Calculated properties

At the r2SCAN shifted to the HSE06 gap level, Ba2(BO3)Cl [P-3m1] shows a n(E ⊥ c) at 589 nm of 1.75 and an index of refraction for c-polarized light (589 nm) of 1.71.
According to r2SCAN+rVV10 shifted to the HSE06 gap, Hg2Sb3Br [C2/c] has a n(589 nm) at 10° from c of 4.45, a RI at 589 nm (almost normal to the bc plane) of 4.80 and a refractive index n along [010] at λ = 589 nm of 5.03.
At the r2SCAN+rVV10 shifted to the HSE06 gap level, Rb2BaUTe4 [P2/m] shows a n(589 nm) at 38° from c of 2.32, a principal refractive index at 589 nm (20° from a) of 2.62 and a refractive index n along [010] at λ = 589 nm of 2.67.
According to r2SCAN+rVV10 shifted to the HSE06 gap, Tl2Sc2SnSe6 [C2/m] has a refractive index n along [010] at λ = 589 nm of 2.81, a principal refractive index at 589 nm (30° from a) of 3.21 and a n(589 nm) at 46° from c of 3.28.
At the r2SCAN shifted to the HSE06 gap level, SiPN3 [Cc] shows a principal refractive index at 589 nm (6° from a) of 1.93, a refractive index at 589 nm nearly normal to the ab plane of 1.95 and a refractive index n along [010] at λ = 589 nm of 2.03.
According to r2SCAN+rVV10 shifted to the HSE06 gap, P2Se [P21/m] has a refractive index n along [010] at λ = 589 nm of 3.22, a n(589 nm) at 37° from c of 3.57 and a principal refractive index at 589 nm (19° from a) of 4.31.
According to r2SCAN+U+rVV10 shifted to the HSE06 gap, Cd2MnI6 [P-31m] has a n(E ⊥ c) at 589 nm of 2.34 and an index of refraction for c-polarized light (589 nm) of 2.29.
According to r2SCAN+rVV10 shifted to the HSE06 gap, Mg3(TeO3)2Cl2 [C2/m] has an index of refraction at 589 nm for light polarized perpendicular to the ab-plane of 1.79, a refractive index n along [010] at λ = 589 nm of 1.86 and a n (E ∥ a, λ = 589 nm) of 1.88.
At the r2SCAN+rVV10 shifted to the HSE06 gap level, RbAs2Cl8 [C2/m] shows a principal refractive index at 589 nm (47° from a) of 0.04, a n(589 nm) at 36° from c of 1.80 and a refractive index n along [010] at λ = 589 nm of 1.88.
Experimentally, HgSe (F-43m) has a refractive index of 3.46 (at 589 nm). At the r2SCAN+rVV10 shifted to the HSE06 gap level, mercury(II) selenide [Pnma] shows a n (E ∥ a, λ = 589 nm) of 3.38, a refractive index n along [010] at λ = 589 nm of 3.47 and an index of refraction for c-polarized light (589 nm) of 3.48.
According to r2SCAN+rVV10 shifted to the HSE06 gap, RbMgAuS2 [Cmme] has a n (E ∥ a, λ = 589 nm) of 2.33, a refractive index n along [010] at λ = 589 nm of 2.23 and an index of refraction for c-polarized light (589 nm) of 2.34.
According to r2SCAN shifted to the HSE06 gap, TlLaCu2F8 [I422] has a n(E ⊥ c) at 589 nm of 1.62 and an index of refraction for c-polarized light (589 nm) of 1.64.
According to r2SCAN+rVV10 shifted to the HSE06 gap, C12H24Si3 [Fdd2] has a n (E ∥ a, λ = 589 nm) of 1.66, a refractive index n along [010] at λ = 589 nm of 1.61 and an index of refraction for c-polarized light (589 nm) of 1.63.
According to r2SCAN shifted to the HSE06 gap+SOC, LaHPo [P-6m2] has a n(E ⊥ c) at 589 nm of 3.67 and an index of refraction for c-polarized light (589 nm) of 3.87.
According to r2SCAN+rVV10 shifted to the HSE06 gap, C34H20F4O2 [P-1] has a principal refractive index at 589 nm (9° from a) of 1.78, a n(589 nm) at 45° from the b axis of 2.30 and a n(589 nm) at 21° from c of 2.30.
According to r2SCAN shifted to the HSE06 gap, LiAcBiH [P3m1] has a n(E ⊥ c) at 589 nm of 3.98 and an index of refraction for c-polarized light (589 nm) of 4.12.
At the r2SCAN shifted to the HSE06 gap level, KGd(CO3)F2 [Fddd] shows a n (E ∥ a, λ = 589 nm) of 1.62, a refractive index n along [010] at λ = 589 nm of 1.54 and an index of refraction for c-polarized light (589 nm) of 1.63.
According to r2SCAN+U shifted to the HSE06 gap, MnGeO4 [I41md] has a n(E ⊥ c) at 589 nm of 2.46 and an index of refraction for c-polarized light (589 nm) of 2.62.
According to r2SCAN shifted to the HSE06 gap, NpPuO5 [C2/c] has a refractive index at 589 nm normal to the bc plane of 2.18, an index of refraction for c-polarized light (589 nm) of 2.34 and a refractive index n along [010] at λ = 589 nm of 2.54.
At the r2SCAN shifted to the HSE06 gap level, AgBi2S3Cl [P21/m] shows a principal refractive index at 589 nm (45° from a) of 3.42, a refractive index n along [010] at λ = 589 nm of 3.84 and a n(589 nm) at 32° from c of 4.08.
At the r2SCAN shifted to the HSE06 gap level, NaSn(CO3)(PO4) [P21/m] shows a refractive index n along [010] at λ = 589 nm of 1.54, a principal refractive index at 589 nm (10° from a) of 1.58 and a n(589 nm) at 11° from c of 1.65.
At the r2SCAN+U shifted to the HSE06 gap level, Li3CuNi2O6 [C2/m] shows a principal refractive index at 589 nm (27° from a) of 2.57, a n(589 nm) at 40° from c of 2.93 and a refractive index n along [010] at λ = 589 nm of 2.98.
At the r2SCAN+rVV10 shifted to the HSE06 gap level, C4H22Cl3O10Pr [P-1] shows a n(589 nm) at 41° from the b axis of 1.60, a principal refractive index at 589 nm (36° from a) of 1.60 and a n(589 nm) at 18° from c of 1.62.
According to r2SCAN shifted to the HSE06 gap, Cs3PuO4(OH)2·H2O [P21/c] has a RI at 589 nm (almost normal to the bc plane) of 1.73, a refractive index n along [010] at λ = 589 nm of 1.78 and a n(589 nm) at 5° from c of 1.86.